compound	symmetry	case	theory	remark	specific surface energy [J/m²]	experiment
Pb4CdS5	Immm	(100) surface, 6.1 Å film	HISS	doubtful: it includes the strain energy of another functional's geometry	0.74	-
tetragonal Au-Cu compound Au4Cu	No. 139	(001) surface, t_film = 9.7 Å	HSE06	doubtful: it includes the strain energy of another functional's geometry	0.94	Cu0.2Au0.8 (alloy): mean surface energy 1.14 J/m² (1123 K)
tetragonal Ru-Cu-Al compound Ru4CuAl5	No. 123	(101) surface, t_film = 11.8 Å	r2SCAN	-	2.70	-
cubic Cs2ScAgF6 (cesium scandium silver fluoride)	No. 225	(110) surface, t_film = 6.3 Å	PET-MAD-S 1.6 (machine-learned potential)	-	0.39	-
Pt3Ag7	Pmm2	(110) surface, 4.6 Å film	vdW-DF-cx	doubtful: it includes the strain energy of another functional's geometry	1.55	-
alpha-HGaO2	-	(010) surface, t_film = 5.9 Å	r2SCAN+D3(BJ)	doubtful: it includes the strain energy of another functional's geometry	1.37	-
tetragonal Sc5SbTe4	No. 87	(001) surface, t_film = 8.7 Å	HISS	doubtful: it includes the strain energy of another functional's geometry	0.40	-
hexagonal CsMgI3 (cesium magnesium iodide)	No. 194	(10-10) surface, t_film = 7.0 Å	LDA	doubtful: it includes the strain energy of another functional's geometry	0.10	-